DFT results

intermetallic MoRh<sub>2</sub>Pt<sub>4</sub> (C2/m)
functional: DFT (r2SCAN)
number of electrons in occupied 4d states per Mo atom: 5.0
centroid of the occupied Mo 4d PDOS (E<sub>F</sub> = 0): -3.39 eV
number of electrons in occupied 4d states per Rh atom: 8.2
centroid of the occupied Rh 4d PDOS (E<sub>F</sub> = 0): -3.00 eV
number of electrons in occupied 5d states per Pt atom: 8.9
centroid of the occupied Pt 5d PDOS (E<sub>F</sub> = 0): -3.80 eV

C<sub>8</sub>H<sub>2</sub>Cl<sub>2</sub>O<sub>4</sub>Zn (P2<sub>1</sub>/c)
functional: r²SCAN+rVV10
number of electrons in occupied 2p states per O atom: 4.8
barycentre of the filled part of the O 2p band referenced to the valence band edge E<sub>v</sub>: -3.82 eV
number of electrons in occupied 3p states per Cl atom: 5.0
barycentre of the filled part of the Cl 3p band referenced to the valence band edge E<sub>v</sub>: -2.91 eV

Ba<sub>4</sub>SnGe (barium tin germanide) (C2/c)
functional: DFT (r2SCAN)
number of electrons in occupied 5p states per Ba atom: 6.0
centroid of the occupied Ba 5p PDOS (E<sub>F</sub> = 0): -14.27 eV
number of electrons in occupied 5s states per Sn atom: 1.7
centroid of the occupied Sn 5s PDOS (E<sub>F</sub> = 0): -6.40 eV
number of electrons in occupied 5p states per Sn atom: 4.3
centroid of the occupied Sn 5p PDOS (E<sub>F</sub> = 0): -0.98 eV

intermetallic Y<sub>4</sub>Cu<sub>3</sub>In (R-3m)
functional: DFT (r2SCAN)
number of electrons in occupied 4d states per Y atom: 2.2
centroid of the occupied Y 4d PDOS (E<sub>F</sub> = 0): -1.98 eV
number of electrons in occupied 3d states per Cu atom: 9.7
centroid of the occupied Cu 3d PDOS (E<sub>F</sub> = 0): -3.09 eV
number of electrons in occupied 5s states per In atom: 1.2
centroid of the occupied In 5s PDOS (E<sub>F</sub> = 0): -5.97 eV

YScAg2Sn2 (P3m1)
functional: DFT (r2SCAN)
number of electrons in occupied 4d states per Y atom: 2.2
centroid of the occupied Y 4d PDOS (E<sub>F</sub> = 0): -2.55 eV
number of electrons in occupied 3d states per Sc atom: 1.8
centroid of the occupied Sc 3d PDOS (E<sub>F</sub> = 0): -2.02 eV
number of electrons in occupied 4d states per Ag atom: 9.7
centroid of the occupied Ag 4d PDOS (E<sub>F</sub> = 0): -5.67 eV

VWCr14 (Cmmm)
functional: DFT (r2SCAN)
number of electrons in occupied 3d states per V atom: 3.9
centroid of the occupied V 3d PDOS (E<sub>F</sub> = 0): -1.51 eV
number of electrons in occupied 5d states per W atom: 5.1
centroid of the occupied W 5d PDOS (E<sub>F</sub> = 0): -2.57 eV
number of electrons in occupied 3d states per Cr atom: 5.1
centroid of the occupied Cr 3d PDOS (E<sub>F</sub> = 0): -2.15 eV

intermetallic Ca<sub>5</sub>Sn<sub>3</sub> (P6<sub>3</sub>/mcm)
functional: DFT (r2SCAN)
number of electrons in occupied 5s states per Sn atom: 1.7
centroid of the occupied Sn 5s PDOS (E<sub>F</sub> = 0): -6.77 eV
number of electrons in occupied 5p states per Sn atom: 4.1
centroid of the occupied Sn 5p PDOS (E<sub>F</sub> = 0): -1.29 eV

LiNb8O10 (I41/amd)
functional: DFT (r2SCAN)
number of electrons in occupied 4d states per Nb atom: 3.4
centroid of the occupied Nb 4d PDOS (E<sub>F</sub> = 0): -3.16 eV
number of electrons in occupied 2p states per O atom: 4.9
centroid of the occupied O 2p PDOS (E<sub>F</sub> = 0): -5.53 eV

PdPt2Au8 (C2/m)
functional: DFT (r2SCAN)
number of electrons in occupied 4d states per Pd atom: 9.5
centroid of the occupied Pd 4d PDOS (E<sub>F</sub> = 0): -2.14 eV
number of electrons in occupied 5d states per Pt atom: 9.2
centroid of the occupied Pt 5d PDOS (E<sub>F</sub> = 0): -2.50 eV
number of electrons in occupied 5d states per Au atom: 9.7
centroid of the occupied Au 5d PDOS (E<sub>F</sub> = 0): -4.21 eV

RbBiHgTe<sub>3</sub> (rubidium bismuth mercury telluride) (Cmcm)
functional: r²SCAN+rVV10
number of electrons in occupied 4p states per Rb atom: 6.0
barycentre of the filled part of the Rb 4p band referenced to the valence band edge E<sub>v</sub>: -11.06 eV
number of electrons in occupied 6s states per Bi atom: 2.0
barycentre of the filled part of the Bi 6s band referenced to the valence band edge E<sub>v</sub>: -10.52 eV
number of electrons in occupied 6p states per Bi atom: 2.5
number of electrons in occupied 5d states per Hg atom: 10

Cs2Fe2Br7 (Cm)
functional: r²SCAN+U+rVV10
number of electrons in occupied 5p states per Cs atom: 6.0
barycentre of the filled part of the Cs 5p band referenced to the valence band edge E<sub>v</sub>: -7.01 eV
number of electrons in occupied 3d states per Fe atom: 6.1
barycentre of the filled part of the Fe 3d band referenced to the valence band edge E<sub>v</sub>: -4.67 eV
number of electrons in occupied 4p states per Br atom: 5.6
barycentre of the filled part of the Br 4p band referenced to the valence band edge E<sub>v</sub>: -1.75 eV

Co2MnAl (Fm-3m)
functional: DFT (r2SCAN)
number of electrons in occupied 3d states per Co atom: 8.0
centroid of the occupied Co 3d PDOS (E<sub>F</sub> = 0): -1.62 eV
number of electrons in occupied 3d states per Mn atom: 5.8
centroid of the occupied Mn 3d PDOS (E<sub>F</sub> = 0): -2.12 eV
number of electrons in occupied 3p states per Al atom: 2.6
centroid of the occupied Al 3p PDOS (E<sub>F</sub> = 0): -3.45 eV

intermetallic Y<sub>2</sub>AgZn<sub>3</sub>Ga<sub>4</sub> (P-4m2)
functional: DFT (r2SCAN)
number of electrons in occupied 4s states per Ga atom: 1.3
centroid of the occupied Ga 4s PDOS (E<sub>F</sub> = 0): -6.76 eV
number of electrons in occupied 4p states per Ga atom: 2.8
centroid of the occupied Ga 4p PDOS (E<sub>F</sub> = 0): -3.03 eV

Sr<sub>2</sub>CeSnO<sub>6</sub> (strontium cerium tin oxide) (P2<sub>1</sub>/c)
functional: DFT (r2SCAN)
number of electrons in occupied 5p states per Sn atom: 0.9
barycentre of the filled part of the Sn 5p band referenced to the valence band edge E<sub>v</sub>: -3.09 eV
number of electrons in occupied 2p states per O atom: 5.0
barycentre of the filled part of the O 2p band referenced to the valence band edge E<sub>v</sub>: -1.39 eV

Zr6AuZn5 (Immm)
functional: DFT (r2SCAN)
number of electrons in occupied 4d states per Zr atom: 3.4
centroid of the occupied Zr 4d PDOS (E<sub>F</sub> = 0): -1.74 eV
number of electrons in occupied 5d states per Au atom: 9.5
centroid of the occupied Au 5d PDOS (E<sub>F</sub> = 0): -5.17 eV
number of electrons in occupied 3d states per Zn atom: 9.9
centroid of the occupied Zn 3d PDOS (E<sub>F</sub> = 0): -7.30 eV

ScCuOTe (P4/nmm)
functional: DFT (r2SCAN)
number of electrons in occupied 3d states per Cu atom: 9.8
barycentre of the filled part of the Cu 3d band referenced to the valence band edge E<sub>v</sub>: -2.92 eV
number of electrons in occupied 3d states per Sc atom: 1.3
barycentre of the filled part of the Sc 3d band referenced to the valence band edge E<sub>v</sub>: -5.00 eV
number of electrons in occupied 2p states per O atom: 4.9
barycentre of the filled part of the O 2p band referenced to the valence band edge E<sub>v</sub>: -5.48 eV